1. wurtzite GaN (space group P63mc), Fe on Ga's site next to S on N's site, charge 0, spin 2, about Cs symmetry, nucleus: Ga with 4 N at 1.95 to 1.96 Å, 4.76 Å from the atom with the most spin: r²SCAN on HSE06 geometries C_Q(⁶⁹Ga) 2.25 MHz, net spin within the atom's Voronoi cell 0.007 electrons